DFT results

| Compound | Symmetry | System | Theory | Mean tensile surface stress (τ_11 + τ_22)/2 [N/m] |
|---|---|---|---|---|
| HfTe5 | Cmcm | (041) surface, ending in Te (out of 3 Te) over Te, Hf, Te, 3 Te, 2 Te (out of 3 Te) and Te | r²SCAN+rVV10 | 0.4 |
| PtCuIn4 | P4/mmm, #123 | (001) slab, terminated by a half-occupied layer of Cu, with 2 In beneath | r²SCAN | -0.2 |
| Sr2SnSbAs | P2_1/m, #11 | (001) slab, SrSb-terminated, with Sn beneath | r²SCAN+rVV10 | 0.5 |
| Sn2P2S6 | P21/c | (010) surface, ending in S over S | r²SCAN | 0.1 |
| YHf2Sn | Cmcm, #63 | (001) slab, YHf2Sn-terminated, with YHf2Sn beneath | r²SCAN | 1.7 |
| Ti7P4 | C2/m, #12 | (100) slab, Ti-terminated, with Ti and TiP beneath | r²SCAN | 0.9 |
| n = 2 Ruddlesden–Popper Sr3Ti2O7 | - | (001) slab, O-terminated, with Sr beneath | r²SCAN | 1.2 |
| TiW | Fd-3m, #227 | (110) slab, TiW-terminated, with TiW beneath | r²SCAN | 2.5 |
| AgF | P6_3/mmc, #194 | (10-11) slab, terminated by a half-occupied layer of F, with Ag beneath | r²SCAN | 0.3 |
| tetragonal Ba2YCu3O6 | - | (101) slab, CuO-terminated, with Ba beneath | r²SCAN | 1.6 |
| CsNiCl3 | P6_3/mmc, #194 | (10-10) slab, Cs-terminated, with Cl beneath | r²SCAN+U+rVV10 | 0.1 |
| NdCu4Al8 | I4/mmm, #139 | (110) slab, terminated by a half-occupied layer of NdCu2, with 2 Al beneath | r²SCAN | 1.3 |
| CeCoAl | C2/m, #12 | (20-1) slab, Ce-terminated, with Al beneath | r²SCAN | 2.5 |
| B1 MgSe | - | (210) slab, terminated by a half-occupied layer of MgSe, with MgSe beneath | r²SCAN | 0.9 |
| CeB2C | R-3m, #166 | (0001) slab, terminated by a half-occupied layer of Ce, with Ce and B6C3 beneath | r²SCAN | 1.0 |
| Ba8Ni6N7 | C2/c, #15 | (11-1) slab, terminated by a half-occupied layer of Ba, with BaNi and N beneath | r²SCAN | 0.5 |
| BaTe2O6 | Cmcm, #63 | (010) slab, Ba-terminated, with O and 4 O beneath | r²SCAN | -1.0 |
| FeSiB | C2/m, #12 | (010) slab, FeSiB-terminated, with FeSiB beneath | r²SCAN | -0.5 |
| Ho2AlSi2 | Immm, #71 | (001) slab, Ho-terminated, with AlSi2 beneath | r²SCAN | 1.5 |
| CoPd3Cu2 | P4/mmm | (100) surface, ending in half a plane of Pd over CoCu2 | r²SCAN | 1.5 |
| Rb2SnAs2 | Ibam, #72 | (110) slab, Rb-terminated, with As beneath | r²SCAN+rVV10 | 0.1 |
| MgSi16O32 | P2/m, #10 | (110) slab, terminated by Si (out of Si2O3), with SiO3 (out of Si2O3) and O beneath | r²SCAN | 1.1 |
| DyCr2Si2 | I4/mmm, #139 | (103) slab, Cr-terminated, with Si beneath | r²SCAN | 0.6 |
| Pr9Ga4 | I4/m, #87 | (110) slab, Pr-terminated, with Ga beneath | r²SCAN | 0.5 |
| Sc5Ag4In | P4/mmm, #123 | (110) slab, Sc5Ag4In-terminated, with Sc5Ag4In beneath | r²SCAN | 1.2 |
| Sc2Rh2Ga3 | C2/m, #12 | (010) slab, Sc2Rh2Ga3-terminated, with Sc2Rh2Ga3 beneath | r²SCAN | 2.2 |
| Sr2Pt2Cd | Immm, #71 | (001) slab, Sr-terminated, with Pt2Cd beneath | r²SCAN | 1.7 |
| Li2RhAl | F-43m, #216 | (110) slab, Li2RhAl-terminated, with Li2RhAl beneath | r²SCAN | 0.0 |
| Au | Fm-3m | (100) surface, ending in Au over Au | r²SCAN | 2.4 |
| AgBiZrS4 | Imma, #74 | (011) slab, terminated by a half-occupied layer of Bi, with Ag beneath | r²SCAN | -0.2 |
| HfGeS | P4/nmm, #129 | (100) slab, HfGeS-terminated, with HfGeS beneath | r²SCAN | 1.1 |
| Pt3Ga | I4/mcm | (110) surface, ending in half a plane of Pt over Pt | r²SCAN | 1.2 |